Calculated properties

BiSbSeTe$_2$ (space group Cm), V$_{Se}^{×}$ defect (6-fold site), 30-atom cell, from the pure elements by r²SCAN+D3(BJ) -> defect formation energy 2.3 eV
NiFe$_3$B$_2$ (space group Fmm2), (110) surface, 5.4 Å film by PBEsol -> mean distance to the nearest neighbour 2.041 Å, distance between the film's outermost nuclei 4.621 Å, shortest distance between two atoms 1.955 Å